{"formula": "c-In2O3", "case": "B interstitial defect (B_i), defect charge +3, carrier-phonon scattering not included", "xc": "r2SCAN + T-matrix and Boltzmann transport", "remark": "this method missed its lab check on dopants that give free carriers; the defect's scattering is probably a little low", "lattice thermal conductivity at 300 K (1e17 defects/cm³) [W/(m K)]": 13.4, "lattice thermal conductivity at 300 K (1e18 defects/cm³) [W/(m K)]": 13.4, "lattice thermal conductivity at 300 K (1e19 defects/cm³) [W/(m K)]": 12.8, "lattice thermal conductivity at 300 K (1e20 defects/cm³) [W/(m K)]": 9.80}
{"formula": "α-quartz SiO2", "sg": "P3221", "case": "P–vacancy complex (PSi–VO), spin state with total moment 1 μB for defect charge +2 and 0 μB for defect charge +1, metastable form of the defect at charge +1", "xc": "DD-r2SCAN", "remark": "such barriers missed their lab check, and real ones can be far lower", "classical capture barrier from the configuration-coordinate curves (hole capture at charge +1) [eV]": 0.54, "Marcus capture barrier (hole capture at charge +1) [eV]": 0.35}
{"formula": "reaction Rh(acac)(cod)* → Rh(CH3C(O)CHC(CH2)O)(cod)* + H* on Rh(111)", "case": "acac: acetylacetonate, cod: 1,5-cyclooctadiene", "xc": "RPBE//rev-vdW-DF2", "energy of the transition state relative to the gas-phase reactant [eV]": 1.06}
{"formula": "SiHI(a) → SiH(a) + I(a) on CoSi(100)-Co/Si", "xc": "RPBE//rev-vdW-DF2", "remark": "a bond is so stretched that an adsorbate may be little more than its pieces", "activation barrier from the adsorbed reactant [eV]": 0.21}